Calculated properties

ordered Ga₀.₂₅Al₀.₇₅P (P4̄3m, cubic), Mn dopant on a Ga site, chemically ordered alloy; HSE06; distance from the Mn atom to its nearest neighbour, P (charge +1) 2.39 Å; displacement of the Mn atom from the lattice site (charge +1) 0.03 Å; distance from the Mn atom to its nearest neighbour, P (charge 0) 2.41 Å; displacement of the Mn atom from the lattice site (charge 0) 0.00 Å; distance from the Mn atom to its nearest neighbour, P (charge -1) 2.44 Å; displacement of the Mn atom from the lattice site (charge -1) 0.00 Å
ordered In₀.₂₅Al₀.₇₅P (P4̄3m, cubic), Mn in an interstitial position, chemically ordered alloy; DD-RSH-CAM (remark: this charge state isn't settled); distance from the Mn atom to its nearest neighbour, P (charge +2) 2.41 Å; distance from the Mn atom to its nearest neighbour, P (charge +1) 2.46 Å; distance from the Mn atom to its nearest neighbour, P (charge 0) 2.41 Å